{"formula": "pristine NiAl(110)", "case": "C atom (bonded to H, O and 2 C) of intact adsorbed AlMe2(OiPr), adsorbate coverage of 1.08 per nm²", "xc": "PBEsol ΔSCF on r²SCAN+rVV10 geometries", "remark": "not checked against measurements", "core-level C 1s binding-energy shift (relative to C bonded to H, O and 2 C in gaseous AlMe2(OiPr), after adding the adsorbate-free surface's work function) [eV]": -1.01}
{"formula": "Si_2O≡Si dangling bond near the interface in Si(001)/SiO₂/HfO₂", "case": "0.6 Å into the Si from interface 1, the upper (001) face of Si against SiO2, total charge 0, reaction: Si• + H2S → Si-SH + H", "xc": "r²SCAN+rVV10", "remark": "one path at one site in one model; the released atom ends up bonded, not free; not checked against measurements", "energy of the initial state with respect to the neutral dangling bond plus free H₂S [eV]": 0.38, "final-state energy on the reaction path, measured from the unreacted neutral dangling bond and isolated H₂S [eV]": -0.68}
{"formula": "substitutional Sn at the Ni site 1.7 Å below the Ni/Si-terminated NiSi(111) surface", "case": "lattice parameters b < a < c, Sn moves off the lattice site on relaxation", "xc": "rev-vdW-DF2", "remark": "this method missed its lab check on pure metals; metastable, as the impurity lies over 1 eV lower away from the site", "substitution energy (Sn taken from solid α-Sn, Ni returned to ferromagnetic solid Ni) [eV]": 2.61}
{"formula": "*BHBr → *BH + *Br over Mo(110)", "xc": "harmonic transition-state theory on rev-vdW-DF2", "remark": "this method missed its lab check on barriers", "log10(kf/s⁻¹) at 200 °C": 11.4, "log10(kf/s⁻¹) at 300 °C": 11.6, "log10(kf/s⁻¹) at 400 °C": 11.7, "log10 kb (s⁻¹ per site, unit coverages) at 300 °C": 3.7}
{"formula": "Y-doped layered hexagonal Zn₀.₆₇Mg₀.₃₃O with charge-compensating cation vacancies (Y on 8.33%, vacancies on 4.17% of cation sites), layers held flat", "case": "relaxed lattice parameters and positions (zero stress), one Zn₂₆Mg₁₆Y₄O₄₈ SQS, no configurational averaging", "xc": "HSE06 on r²SCAN+rVV10 geometries", "remark": "not checked against measurements", "relative energy (wurtzite phase = 0) [meV per formula unit]": 58.7}
{"formula": "OH-terminated amorphous SiO₂ (4.1 OH nm⁻²)", "case": "reaction [C5H13O2Si]* + Ru(tmm)(CO)3 → [C5H13O2Si]Ru(tmm)(CO)2* + CO (Ru(tmm)(CO)3 = tricarbonyl(trimethylenemethane)ruthenium) at a full inhibitor layer of trimethoxy(propyl)silane (bound by Si(nPr)(OMe)3 + H* → SiC5H13O2* + CH4O; 2.8 per nm²), at a gas pressure of 10 Pa, in a 1.45 nm² simulation cell", "xc": "transition-state theory on HSE06-D3(BJ)//r²SCAN+rVV10", "remark": "not checked against measurements; an unconfirmed saddle; one patch of a glass that a learned potential made; the separated products may be too high; the slab has a lower form; with estimated vibrations", "log10 of the net turnover frequency in s⁻¹ at 150 °C, neglecting competing reactions": -18.2, "log10 of the net turnover frequency in s⁻¹ at 250 °C, neglecting competing reactions": -15.0, "log10 of the net turnover frequency in s⁻¹ at 350 °C, neglecting competing reactions": -12.9}
{"formula": "adsorbate-free Si(001)-2×1 with SB steps in the rebonded configuration", "case": "reaction SiH3CH3(g) → SiH2CH3* + H* (dissociative adsorption) at two neighbouring rebonded atoms at a step's foot (bare Si and bare Si), surface cell area 4.73 nm²", "xc": "r²SCAN+rVV10", "remark": "a structure isn't fully relaxed; the steps were kept buckled, though a level form with spins is lower in some methods", "product-state bond length of the newly formed Si–Si bond [Å]": 2.35, "formed H-Si bond length in the final state (FS) [Å]": 1.49}
{"formula": "polar orthorhombic (Pca21) HfO2 with Al on 12.5% of the cation sites and compensating vacancies on 3.12% of the O sites, with the dopants filling adjacent cation planes in turn, normal to the polar phase's b axis", "case": "stress-free, Hf28Al4O62 cell, uniform polarization reversal through the tetragonal structure", "xc": "r²SCAN+rVV10", "remark": "this method missed its lab check; the tetragonal structure is distorted; real films switch at far lower fields", "intrinsic coercive field from the maximum slope of the switching path, forward [MV/cm]": 31.9, "intrinsic coercive field from max. dE/dP along the path, backward switching [MV/cm]": 14.6}
{"formula": "hafnon (HfSiO₄)", "case": "V(O)-N(O), Q = 0, S = 1/2, point group ~Cs", "xc": "DD-PBE0 on HSE06 geometries", "remark": "this charge is never the stable one", "summed spin population Σρ(Hf) [electrons]": 0.17, "summed spin population Σρ(N) [electrons]": 0.11, "summed spin population Σρ(O) [electrons]": 0.24, "summed spin population Σρ(Si) [electrons]": 0.47}
{"formula": "an isolated pair of neutral Hg and Bi atoms", "case": "lowest electronic state found, spin-unrestricted", "xc": "scalar-relativistic r²SCAN", "difference between the numbers of majority- and minority-spin electrons at 2.8 Å": 3, "difference between the numbers of majority- and minority-spin electrons at 3 Å": 3}
{"formula": "N dopant at the O site of amorphous Ga-Zn-O with cation ratio Ga:Zn = 2:1", "case": "at the oxygen site bound to gallium at 1.83 and 1.94 Å and to zinc at 2.09 Å before defect formation", "xc": "HISS", "remark": "a learned potential made the glass; not checked against measurements, and a related check on crystals missed; one site in one model", "energy change on filling the oxygen vacancy from ½N₂ (charge 0 before and -1 after, Fermi level at the conduction band edge, negative if favourable) [eV]": -0.70, "energy change on filling the oxygen vacancy from ½N₂ (charge +2 before and -1 after, Fermi level at the conduction band edge, negative if favourable) [eV]": -2.84}
{"formula": "Ti(NMe2)4 adsorbed on a free monolayer of WSe2", "case": "coverage 0.66 × 10¹⁴ cm⁻², molecular state", "xc": "ωB97M-V//r²SCAN+rVV10", "remark": "not checked against measurements", "Ead (negative values indicate attraction to the surface) [eV]": -0.82}
{"formula": "amorphous GaZnO_x (Ga/Zn = 1/1)", "case": "O atom (bonded to 1 Ga and 3 Zn; 3.82 Å from the defect) at interstitial H (charge -1; as a hydroxyl; nearest metals Ga at 2.3 Å, Zn at 2.5 Å, Zn at 2.8 Å, Zn at 2.9 Å and Zn at 3.0 Å)", "xc": "r2SCAN meta-GGA", "remark": "not checked against measurements; a learned potential made the glass; metals trap two of the electrons, and in HSE06 such forms are almost never as stable as charge +1; includes a lasting rearrangement of the glass; without the cell's charged background, about 0.2 eV higher per unit of positive charge; with the core hole its sign may differ", "initial-state contribution to the O 1s binding energy shift from the average over O atoms in the defect-free film [eV]": 0.52, "initial-state O 1s core-level binding energy shift relative to the same atom in the defect-free structure [eV]": 0.16}
{"formula": "clean Ru(0001)", "case": "reaction CHO2* + H2 → HCOOH + H* at a full inhibitor layer of HCOOH (bound by HCOOH → CHO2* + ½ H2; 7.6 per nm²), 1.57 nm² surface unit cell", "xc": "r²SCAN+rVV10", "remark": "this method missed its lab check on layers' densities and losses", "barrier height measured from the adsorbed state [eV]": 0.93, "ETS relative to the separated reactants [eV]": 0.53, "reaction energy from the separated reactants to the adsorbed products [eV]": 0.50, "reaction energy including product desorption, relative to the separated reactants [eV]": 1.07, "byproduct desorption energy, E_des [eV]": 0.57}
{"formula": "a-Si₃N₄ surface at coverages of 4.3 nm⁻² for NH₂ and 4.3 nm⁻² for NH", "case": "etch step (*N)3SiF + HF(g) + H2O(g) → (*N)2SiF2 + *NH + H2O(g) (HF breaking the Si-N back bond, with H2O as the proton's relay), Si center, neighbors before reaction F (1.61 Å), N (1.74 Å), N (1.74 Å) and N (1.75 Å), scission of the 1.74 Å bond, 1.16 nm² cell", "xc": "HSE06-D3(BJ)//r²SCAN+rVV10 with a CCSD(T) cluster correction", "remark": "not checked against measurements; one patch of a glass that a learned potential made; one site of one small amorphous model; the surface is metastable, as it has a lower form", "total binding energy of the two coadsorbed reactants relative to the free molecules and surface (negative if bound) [eV]": -1.13}
{"formula": "Rh adatom on Ir(111)", "xc": "RPBE", "remark": "the same calculation in r2SCAN+rVV10 missed its lab check on metal adatoms", "adsorption energy referenced to the isolated gas-phase atom (negative if bound) [eV]": -3.975}